DFT results

silver bismuth gallium oxide (Ag2BiGaO4) [P-3m1]; r²SCAN; calculated band-gap energy 0.88 eV
Y2SiGe [Amm2]; HSEsol; calculated band-gap energy 0.00 eV
ZnAu2SiS2Te2 [C2]; r²SCAN+SOC; calculated band-gap energy 1.30 eV
SnGeSi [C2/m], -2.4% biaxial strain in the (100) plane, other dimensions held; LDA; calculated band-gap energy 0.00 eV